First-principles data

monoclinic HgAg₂SiSeTe₃ (space group Cm) by PET-OMat-S (machine-learned potential) → mean atomic volume 31.0 Å³ per atom
orthorhombic Sn₂Pb₂S₃Te (space group Amm2) by r²SCAN+rVV10 → formation energy per atom -0.56 eV/atom